DFT results

Within HSE06, the V_Ga-Ge_Ga complex in wurtzite GaN (charge -1, spin 1/2, about Cs symmetry, nucleus: Ga with 4 N at 1.92 to 1.97 Å, 1.92 Å from the atom with the most spin) is found to have a ⁶⁹Ga quadrupole coupling constant of 14.1 MHz, an asymmetry parameter η of 0.04, an integrated spin magnetization in the atom's Voronoi volume of -0.004 electrons, a site-projected net spin of s character (PAW sphere) of -0.006 electrons, an integrated p spin density inside the atomic PAW sphere of -0.011 electrons and an atomic d spin population ρd (PAW sphere) of 0.009 electrons.
Within DD-PBE0 on HSE06 geometries, the point defect N_O in monoclinic Ga₂O₃ (charge 0, spin 1/2, on the O site with 3 Ga at a mean 1.87 Å, about Cs symmetry, nucleus: Ga with 5 O at 1.95 to 2.11 Å and 1 N at 1.96 Å, 1.96 Å from the atom with the most spin) is found to have a ⁶⁹Ga quadrupole coupling constant of -23.5 MHz and an integrated spin magnetization in the atom's Voronoi volume of -0.004 electrons.